{"formula": "ZrN", "sg": "P-62m", "xc": "r2SCAN meta-GGA", "c-axis resistivity scaling figure of merit (ρ_0λ) [10⁻¹⁶ Ω m²]": 7.285}
{"formula": "Te₄Sb₃AsSe₂", "sg": "Cm, monoclinic", "xc": "r2SCAN+D4+SOC", "remark": "doubtful: the gap is so narrow that the bands may be crossed or inverted", "calculated direct band gap [eV]": 0.112}
{"formula": "Al₅PSb₄", "sg": "I-4, tetragonal", "case": "+1.2% (001) biaxial strain", "xc": "PET-OMAD-S (machine-learned potential)", "V/N [Å³/atom]": 27.4}
{"formula": "MoSnO₄", "sg": "P2₁3, cubic", "xc": "DFT (PBEsol)", "remark": "doubtful: two programs disagree under PBEsol", "E_f [eV per atom]": -1.80}